DFT results

DFT-HSE06 gives the C_i–F_i complex in 4H-carborundum (in its lowest form at each charge) (remark: not checked against measurements) an E_f(strained) − E_f(unstrained) for q = -2 at EF = E_VBM, hydrostatic ΔV/V0 = -1.5% of 393 meV, an E_f(strained) − E_f(unstrained) for q = -2 at EF = E_VBM, hydrostatic ΔV/V0 = +1.5% of -384 meV, a ΔE_form (-2% biaxial strain, (001) plane, q = -2, EF at VBM) of 933 meV, a ΔE_form (+2% biaxial strain, (001) plane, q = -2, EF at VBM) of -1297 meV, a change in defect formation energy at -1% strain under uniaxial stress along [100] for charge state -2, most favorable orientation, Fermi level at the VBM of 30 meV and a change in defect formation energy at +1% strain under uniaxial stress along [100] for charge state -2, most favorable orientation, Fermi level at the VBM of -354 meV.
DFT-HSE06 gives the Ga_Hf–Ti_Hf complex in hafnium zirconate (HfZrO4) (space group Pc) (an ordered alloy, in its lowest form at each charge) (remark: the pair may not be bound; the supercell may bias an open shell's anisotropy; not checked against measurements) an E_f(strained) − E_f(unstrained) for q = -3 at EF = E_VBM, hydrostatic ΔV/V0 = -1.5% of 95 meV, an E_f(strained) − E_f(unstrained) for q = -3 at EF = E_VBM, hydrostatic ΔV/V0 = +1.5% of -99 meV, a ΔE_form (-2% biaxial strain, (001) plane, q = -3, EF at VBM) of 39 meV, a ΔE_form (+2% biaxial strain, (001) plane, q = -3, EF at VBM) of -199 meV, a formation energy change ΔE_form at the VBM for defect charge -3 (uniaxial stress ∥ [100], -1% strain) of -29 meV and a formation energy change ΔE_form at the VBM for defect charge -3 (uniaxial stress ∥ [100], +1% strain) of 7 meV.
DFT-HSE06 predicts that a vacancy of Ga next to interstitial H in zinc-blende GaSb (space group F-43m) (in its lowest form at each charge) (remark: not checked against measurements) has an E_f(strained) − E_f(unstrained) for q = -1 at EF = E_VBM, hydrostatic ΔV/V0 = -1.5% of -68 meV, an E_f(strained) − E_f(unstrained) for q = -1 at EF = E_VBM, hydrostatic ΔV/V0 = +1.5% of 51 meV, a formation energy relative to the unstrained crystal at -2% biaxial strain in the (001) plane, most stable orientation, defect charge -1, Fermi energy at the valence band edge of -297 meV, a formation energy relative to the unstrained crystal at +2% biaxial strain in the (001) plane, most stable orientation, defect charge -1, Fermi energy at the valence band edge of -136 meV, a change in defect formation energy at -1% strain under uniaxial stress along [110] for charge state -1, most favorable orientation, Fermi level at the VBM of -138 meV and a change in defect formation energy at +1% strain under uniaxial stress along [110] for charge state -1, most favorable orientation, Fermi level at the VBM of -40 meV.
DFT-HSE06 predicts that the Ca_Al–Li_Al complex in aluminium nitride (AlN) (in its lowest form at each charge) (remark: not checked against measurements) has an E_f(strained) − E_f(unstrained) for q = -2 at EF = E_VBM, hydrostatic ΔV/V0 = -1.5% of 299 meV, an E_f(strained) − E_f(unstrained) for q = -2 at EF = E_VBM, hydrostatic ΔV/V0 = +1.5% of -304 meV, a ΔE_form (-2% biaxial strain, (001) plane, q = -2, EF at VBM) of 1128 meV, a ΔE_form (+2% biaxial strain, (001) plane, q = -2, EF at VBM) of -1265 meV, a change in defect formation energy at -1% strain under uniaxial stress along [100] for charge state -2, most favorable orientation, Fermi level at the VBM of 210 meV and a change in defect formation energy at +1% strain under uniaxial stress along [100] for charge state -2, most favorable orientation, Fermi level at the VBM of -228 meV.
DFT-HSE06 gives the B_Si–Ti_Hf complex in hafnon (hafnium(IV) silicate) (in its lowest form at each charge) (remark: not checked against measurements) an E_f(strained) − E_f(unstrained) for q = -1 at EF = E_VBM, hydrostatic ΔV/V0 = -1.5% of -261 meV, an E_f(strained) − E_f(unstrained) for q = -1 at EF = E_VBM, hydrostatic ΔV/V0 = +1.5% of 229 meV, a ΔE_form (-2% biaxial strain, (001) plane, q = -1, EF at VBM) of -555 meV, a ΔE_form (+2% biaxial strain, (001) plane, q = -1, EF at VBM) of 346 meV, a change in defect formation energy at -1% strain under uniaxial stress along [100] for charge state -1, most favorable orientation, Fermi level at the VBM of -124 meV and a change in defect formation energy at +1% strain under uniaxial stress along [100] for charge state -1, most favorable orientation, Fermi level at the VBM of 97 meV.
DFT-HSE06 gives the Ir_i defect in alpha-aluminum(III) oxide (space group R-3c) (in its lowest form at each charge) (remark: the same atoms are lower as another defect; not checked against measurements) an E_f(strained) − E_f(unstrained) for q = +3 at EF = E_VBM, hydrostatic ΔV/V0 = -1.5% of 487 meV, an E_f(strained) − E_f(unstrained) for q = +3 at EF = E_VBM, hydrostatic ΔV/V0 = +1.5% of -470 meV, a ΔE_form (-2% biaxial strain, (001) plane, q = +3, EF at VBM) of 708 meV, a ΔE_form (+2% biaxial strain, (001) plane, q = +3, EF at VBM) of -76 meV, a change in defect formation energy at -1% strain under uniaxial stress along [100] for charge state +3, most favorable orientation, Fermi level at the VBM of 127 meV and a change in defect formation energy at +1% strain under uniaxial stress along [100] for charge state +3, most favorable orientation, Fermi level at the VBM of -12 meV.
DFT-HSE06 predicts that the Mg_Ga–S_As complex in gallium monoarsenide (GaAs) (in its lowest form at each charge) has a hydrostatic strain-induced shift in formation energy for charge state q = 0 at ΔV/V = -1.5% of 14 meV, a hydrostatic strain-induced shift in formation energy for charge state q = 0 at ΔV/V = +1.5% of -16 meV, a strain-induced change in formation energy of the defect in charge state 0, most favourable orientation, (001) biaxial strain of -2% of 9 meV, a strain-induced change in formation energy of the defect in charge state 0, most favourable orientation, (001) biaxial strain of +2% of -36 meV, an E_form(ε = -1%) − E_form(ε = 0), uniaxial σ ∥ [110], q = 0, lowest-energy orientation of 4 meV and an E_form(ε = +1%) − E_form(ε = 0), uniaxial σ ∥ [110], q = 0, lowest-energy orientation of -8 meV.
DFT-HSE06 predicts that the C_N–Mg_B complex in c-boron nitride (in its lowest form at each charge) (remark: not checked against measurements) has a hydrostatic strain-induced shift in formation energy for charge state q = 0 at ΔV/V = -1.5% of 412 meV, a hydrostatic strain-induced shift in formation energy for charge state q = 0 at ΔV/V = +1.5% of -407 meV, a strain-induced change in formation energy of the defect in charge state 0, most favourable orientation, (001) biaxial strain of +2% of -891 meV, an E_form(ε = -1%) − E_form(ε = 0), uniaxial σ ∥ [110], q = 0, lowest-energy orientation of 164 meV and an E_form(ε = +1%) − E_form(ε = 0), uniaxial σ ∥ [110], q = 0, lowest-energy orientation of -250 meV.
DFT-HSE06 predicts that the Ca_Ga–Ga_i complex in gallium mononitride (GaN) (in its lowest form at each charge) (remark: not checked against measurements) has an E_f(strained) − E_f(unstrained) for q = +2 at EF = E_VBM, hydrostatic ΔV/V0 = -1.5% of 396 meV, an E_f(strained) − E_f(unstrained) for q = +2 at EF = E_VBM, hydrostatic ΔV/V0 = +1.5% of -385 meV, a ΔE_form (-2% biaxial strain, (001) plane, q = +2, EF at VBM) of 841 meV, a ΔE_form (+2% biaxial strain, (001) plane, q = +2, EF at VBM) of -547 meV, a change in defect formation energy at -1% strain under uniaxial stress along [100] for charge state +2, most favorable orientation, Fermi level at the VBM of 213 meV and a change in defect formation energy at +1% strain under uniaxial stress along [100] for charge state +2, most favorable orientation, Fermi level at the VBM of -70 meV.
DFT-HSE06 predicts that the Fe_Ga–H_i complex in monoclinic gallium sesquioxide (in its lowest form at each charge) (remark: the pair may not be bound; the supercell may bias an open shell's anisotropy; not checked against measurements) has an E_f(strained) − E_f(unstrained) for q = +2 at EF = E_VBM, hydrostatic ΔV/V0 = -1.5% of 42 meV, an E_f(strained) − E_f(unstrained) for q = +2 at EF = E_VBM, hydrostatic ΔV/V0 = +1.5% of -47 meV, a ΔE_form (-2% biaxial strain, (001) plane, q = +2, EF at VBM) of 7 meV, a ΔE_form (+2% biaxial strain, (001) plane, q = +2, EF at VBM) of 125 meV, a formation energy change ΔE_form at the VBM for defect charge +2 (uniaxial stress ∥ [100], -1% strain) of 33 meV and a formation energy change ΔE_form at the VBM for defect charge +2 (uniaxial stress ∥ [100], +1% strain) of -35 meV.
DFT-HSE06 gives the Mg_In–P_In complex in indium monophosphide (InP) (in its lowest form at each charge) an E_f(strained) − E_f(unstrained) for q = +1 at EF = E_VBM, hydrostatic ΔV/V0 = -1.5% of -121 meV, an E_f(strained) − E_f(unstrained) for q = +1 at EF = E_VBM, hydrostatic ΔV/V0 = +1.5% of 112 meV, a formation energy relative to the unstrained crystal at -2% biaxial strain in the (001) plane, most stable orientation, defect charge +1, Fermi energy at the valence band edge of -98 meV, a formation energy relative to the unstrained crystal at +2% biaxial strain in the (001) plane, most stable orientation, defect charge +1, Fermi energy at the valence band edge of 233 meV, a change in defect formation energy at -1% strain under uniaxial stress along [110] for charge state +1, most favorable orientation, Fermi level at the VBM of 11 meV and a change in defect formation energy at +1% strain under uniaxial stress along [110] for charge state +1, most favorable orientation, Fermi level at the VBM of 56 meV.
DFT-HSE06 gives the Va_Al–H_i complex in aluminium arsenide (AlAs) (in its lowest form at each charge) (remark: not checked against measurements) an E_f(strained) − E_f(unstrained) for q = -2 at EF = E_VBM, hydrostatic ΔV/V0 = -1.5% of -43 meV, an E_f(strained) − E_f(unstrained) for q = -2 at EF = E_VBM, hydrostatic ΔV/V0 = +1.5% of 29 meV, a formation energy relative to the unstrained crystal at -2% biaxial strain in the (001) plane, most stable orientation, defect charge -2, Fermi energy at the valence band edge of -236 meV, a formation energy relative to the unstrained crystal at +2% biaxial strain in the (001) plane, most stable orientation, defect charge -2, Fermi energy at the valence band edge of -237 meV, a change in defect formation energy at -1% strain under uniaxial stress along [110] for charge state -2, most favorable orientation, Fermi level at the VBM of -146 meV and a change in defect formation energy at +1% strain under uniaxial stress along [110] for charge state -2, most favorable orientation, Fermi level at the VBM of -60 meV.
DFT-HSE06 gives the Al_Y–N_O complex in cubic yttrium sesquioxide (space group Ia-3) (in its lowest form at each charge) (remark: the supercell may bias an open shell's anisotropy; not checked against measurements) an E_f(strained) − E_f(unstrained) for q = +2 at EF = E_VBM, hydrostatic ΔV/V0 = -1.5% of -57 meV, an E_f(strained) − E_f(unstrained) for q = +2 at EF = E_VBM, hydrostatic ΔV/V0 = +1.5% of 37 meV, a formation energy relative to the unstrained crystal at -2% biaxial strain in the (001) plane, most stable orientation, defect charge +2, Fermi energy at the valence band edge of -137 meV, a formation energy relative to the unstrained crystal at +2% biaxial strain in the (001) plane, most stable orientation, defect charge +2, Fermi energy at the valence band edge of 66 meV, a change in defect formation energy at -1% strain under uniaxial stress along [110] for charge state +2, most favorable orientation, Fermi level at the VBM of -99 meV and a change in defect formation energy at +1% strain under uniaxial stress along [110] for charge state +2, most favorable orientation, Fermi level at the VBM of -38 meV.
DFT-HSE06 predicts that the As_Si–Sn_Si complex in quartz (silicon(IV) oxide) (space group P3221) (in its lowest form at each charge) (remark: not checked against measurements) has an E_f(strained) − E_f(unstrained) for q = +1 at EF = E_VBM, hydrostatic ΔV/V0 = -1.5% of 17 meV, an E_f(strained) − E_f(unstrained) for q = +1 at EF = E_VBM, hydrostatic ΔV/V0 = +1.5% of -8 meV, a ΔE_form (-2% biaxial strain, (001) plane, q = +1, EF at VBM) of 31 meV, a ΔE_form (+2% biaxial strain, (001) plane, q = +1, EF at VBM) of 5 meV, a change in defect formation energy at -1% strain under uniaxial stress along [100] for charge state +1, most favorable orientation, Fermi level at the VBM of -36 meV and a change in defect formation energy at +1% strain under uniaxial stress along [100] for charge state +1, most favorable orientation, Fermi level at the VBM of -21 meV.